DFT results

rhombohedral ZnCu2O4 (space group R3m), zinc-site gold (Au_Zn) (6-fold site), 1 out of 4
functional: DFT-r2SCAN
lattice constant a: 5.870 Å
lattice constant c: 14.60 Å
mean distance from the doped site to its 6 nearest neighbours: 2.022 Å
change in volume per atom: 2.494 %

tetragonal B4CO4 (space group I-4), (110) slab, slab thickness = 8.1 Å
functional: HISS
ionization potential: 8.58 eV

tetragonal PdVNb6 (space group I4/mmm), (100) slab, slab thickness = 9.1 Å
functional: r²SCAN+SOC
remark: doubtful: it includes the strain energy of another functional's geometry
surface energy: 2.23 J/m²

hexagonal ordered Sn0.5Ge0.5 (space group P63/mmc), (10-11) slab, d_slab = 10.9 Å, hydrogen termination
functional: DFT-PBEsol
electron affinity: 3.95 eV

tetragonal In3HfSc2 (space group P4/mmm)
functional: DFT-r2SCAN
density of states within about 0.4 eV of the Fermi level: 0.763 states/eV per atom

cubic Ba4O3 (space group P-43m), barium-site strontium (Sr_Ba), 1 out of 16
functional: DFT-HSE06
computed widest gap near the Fermi level: 1.669 eV
computed gap between filled and empty levels: 0.420 eV

monoclinic ordered La2Si0.5Ge0.5Br2 (space group P2/m)
functional: HSE12
computed band gap: 0.79 eV

tetragonal ordered In0.8Ga0.2P (space group I-4), (100) slab, slab thickness = 13.7 Å
functional: HSE03
computed smallest direct gap: 1.570 eV
lab value: bulk In0.8Ga0.2P (alloy, F-43m): band gap 1.54 eV (single crystal, 300 K, direct, absorption)

triclinic Ta2Mg2O7 (space group P-1), (010) slab, slab thickness = 10.3 Å
functional: DFT-PBEsol
surface energy: 0.90 J/m²

cubic HfB12 (space group Fm-3m)
functional: DFT-PBEsol
density of states within about 0.4 eV of the Fermi level: 0.098 states/eV per atom

trigonal In3Ag8Au (space group P3m1), neutral gold-on-silver antisite (Au_Ag) (site 7 of 8), 48-site supercell, all Δμ = 0 relative to the elemental phases
functional: DFT-HSE06
remark: doubtful: it includes the strain energy of another functional's geometry
defect formation energy: -0.17 eV

Ga4AlAsSb4 (space group Cm), (010) surface, 8.5 Å film
functional: DFT (LDA)
electron affinity: 4.00 eV